DFT results

Formula, Space group, System, Functional, Remark, Result
barium aluminum silicide Ba₂Al₃Si, "P-6m2, no. 187", -, PET-OMAD-S (machine-learned potential), -, lowest optical-branch frequency at the BZ center (negative for an imaginary mode) 70.03 1/cm
SrSn3O4, P-62c, on the lattice of BaSn3O4, hybrid DFT (HSE06), -, theoretical smallest direct gap 2.648 eV
Al₂Ga₂Sb₃P, "Cmm2, no. 35", -, hybrid DFT (HSE06), -, theoretical E_gap 0.83 eV
SrBrI, "P4/nmm, no. 129", -, DFT (PBEsol), -, highest phonon frequency at q = 0 for the cell used in the calculation 155.7 1/cm
Rb₂SrSe₂O₈, "R-3m, no. 166", -, DFT (PBEsol), -, c44 19.00 GPa; Voigt-Reuss-Hill Poisson ratio ν_VRH 0.305; polycrystalline longitudinal sound velocity 3.759 km s⁻¹; polycrystalline shear wave velocity 1.991 km s⁻¹; θ_D from elastic constants 262.5 K
Fe-Ni compound Fe₃Ni₂, "C2/m, no. 12", -, PET-OMat-S (machine-learned potential), without LO-TO splitting, maximum zone-center phonon frequency (no LO-TO splitting) 283 1/cm
Zr-Ga-Zn compound ZrGaZn₂, "I4/mmm, no. 139", -, hybrid DFT (HSE06), -, density of states within about 0.2 eV of the Fermi energy 0.470 states/eV per atom; mean carrier speed at the Fermi energy 6.532 10⁵ m/s; Voigt–Reuss–Hill shear modulus 39.25 GPa; isotropic Young's modulus in the Voigt–Reuss–Hill (VRH) scheme 103.3 GPa; c11 163.0 GPa; c12 80.00 GPa
Ti-Ir-Rh-Cu compound TiIrRhCu, "F-43m, no. 216", -, vdW-DF2, -, density of states within about 0.2 eV of the Fermi energy 0.947 states/eV per atom; mean carrier speed at the Fermi energy 2.989 10⁵ m/s
cobalt platinum selenide CoPtSe₄, "P2/m, no. 10", "ε = +3% along [010], all other strain components zero", r2SCAN+rVV10, -, density of states within about 0.2 eV of the Fermi energy 0.282 states/eV per atom; strain energy 9.172 meV per atom; axial stress under uniaxial loading (tensile positive) 5.031 GPa
LaSeCl, F-43m, -, DFT (PBEsol), -, static dielectric constant κ 14.9
Au-Mg-Zn compound Au₂MgZn, "P4/mmm, no. 123", lattice parameters set to Au₂AgZn values, DFT (PBEsol), -, lowest optical-branch frequency at the BZ center (negative for an imaginary mode) 59.37 1/cm
Zr-Ir-Zn-In compound ZrIrZnIn, "F-43m, no. 216", uniaxially strained by -1% along [110], hybrid DFT (HSE06), -, strain energy 0.247 meV per atom; axial stress under uniaxial loading (tensile positive) -0.458 GPa
GeSb₄Se₇, "P-3m1, no. 164", strained +4.5% in shear between [1-100] and [0001], r2SCAN+rVV10, -, strain energy 4.231 meV per atom; τ 1.189 GPa
Sr-Pt-Al compound SrPt₃Al₂, "P6/mmm, no. 191", -, HISS, without LO-TO splitting, maximum zone-center phonon frequency (no LO-TO splitting) 381 1/cm
V2Pd8NiRu, C2/m, -, r2SCAN+SOC, -, density of states within about 0.4 eV of the Fermi energy 1.048 states/eV per atom
calcium copper phosphide CaCu₄P₂, "R-3m, no. 166", under biaxial strain of +1% in the (0001) plane, hybrid DFT (HSE06), -, theoretical E_gap 0.00 eV